Computed values

r2SCAN run on La2ZnO2Cl4 (space group P-4m2) finished: theoretical minimum direct energy gap = 3.54 eV
HSE06 run on Na3AgO2 (space group Ibam) finished: theoretical minimum direct energy gap = 2.48 eV, theoretical density = 3.95 g cm⁻³, energy above the lowest-energy combination of other phases = -19 meV/atom
PBE run on RbAuO (space group I4/mmm) finished: theoretical minimum direct energy gap = 1.47 eV
HSE06 run on Cs3Sn2O3Br (space group P-3m1) finished: theoretical minimum direct energy gap = 2.91 eV
r2SCAN run on Li2CuF6 (space group P4_2/mnm) finished: theoretical minimum direct energy gap = 0.48 eV
r²SCAN+rVV10 run on Tl2HgTe4 (space group I-42d), no spin finished: theoretical minimum direct energy gap = 0.81 eV
HSE06 run on CsNa2As (space group Fm-3m) finished: theoretical minimum direct energy gap = 1.22 eV
r²SCANh run on lutetium sulfide (space group R-3c) finished: theoretical minimum direct energy gap = 3.83 eV, theoretical density = 6.24 g cm⁻³, energy above the lowest-energy combination of other phases = 13 meV/atom; vs experimental value: density = 6.26 g/cm³ (corundum)
HSEsol run on KLiCd3S4 (space group I-4m2) finished: theoretical minimum direct energy gap = 2.00 eV, theoretical density = 3.91 g cm⁻³, energy above the lowest-energy combination of other phases = 157 meV/atom
HSE06 run on RbKO (space group P-62m) finished: theoretical minimum direct energy gap = 3.29 eV
HSE06 run on lithium thioantimonate (space group I-43m) finished: theoretical minimum direct energy gap = 3.06 eV, theoretical density = 2.82 g cm⁻³, energy above the lowest-energy combination of other phases = 167 meV/atom
r²SCAN+U run on Na2MnF5 (space group P4/mcc) finished: theoretical minimum direct energy gap = 1.95 eV
r2SCAN run on ZnFe2TcO6 (space group R-3) finished: theoretical minimum direct energy gap = 1.06 eV
r²SCAN+U run on AgFe2OF5 (space group Pmma) finished: theoretical minimum direct energy gap = 2.04 eV
HSE06 run on Na3AgSe2 (space group R-3c) finished: theoretical minimum direct energy gap = 3.14 eV
HSE06 run on CaBiO2Cl (space group I4mm) finished: theoretical minimum direct energy gap = 3.64 eV
HSE06 run on CaInBr3 (space group Cmcm) finished: theoretical minimum direct energy gap = 4.03 eV
HSE06 run on bismuth sulfochloride (space group P2_1/m) finished: theoretical minimum direct energy gap = 2.57 eV; vs experimental value: BiSCl (SbSI type, Pnma): band gap = 1.89 eV
HSE06 run on MgZnS2 (space group I-42d) finished: theoretical minimum direct energy gap = 3.88 eV, theoretical density = 2.99 g cm⁻³, energy above the lowest-energy combination of other phases = 19 meV/atom
HSE06 run on BeHF (space group P-4) finished: theoretical minimum direct energy gap = 8.11 eV
HSE06 run on Na2FeBr4 (space group Cmmm) finished: theoretical minimum direct energy gap = 3.77 eV
HSE06 run on aluminum oxychloride (space group Pca2_1) finished: theoretical minimum direct energy gap = 5.63 eV
r2SCAN run on Li2RuNbO6 (space group R3) finished: theoretical minimum direct energy gap = 1.23 eV
HSE06 run on LiMnH3 (space group R3c) finished: theoretical minimum direct energy gap = 3.45 eV
r²SCAN+U run on Rb2FeO(PO4) (space group Cc) finished: theoretical minimum direct energy gap = 3.12 eV
HSE06 run on PbCuF8 (space group C2/m) finished: theoretical minimum direct energy gap = 2.15 eV
r²SCAN0 run on Rb2LiAlF6 (space group P4/mmm) finished: theoretical minimum direct energy gap = 9.08 eV, theoretical density = 3.90 g cm⁻³, energy above the lowest-energy combination of other phases = 115 meV/atom
HSE06 run on nadorite (PbSbO2Cl) finished: theoretical minimum direct energy gap = 2.84 eV
r²SCAN+rVV10 run on CaSi5P5F2 (space group R3m) finished: theoretical minimum direct energy gap = 1.84 eV
r²SCANh run on Cd2P3Cl (space group C2/c) finished: theoretical minimum direct energy gap = 2.45 eV, theoretical density = 4.33 g cm⁻³, energy above the lowest-energy combination of other phases = 2 meV/atom
HSEsol run on BaZnOTe (space group R3m) finished: theoretical minimum direct energy gap = 2.94 eV, theoretical density = 5.72 g cm⁻³, energy above the lowest-energy combination of other phases = 26 meV/atom
r2SCAN run on Li2MgH4 (space group Cmmm) finished: theoretical minimum direct energy gap = 4.60 eV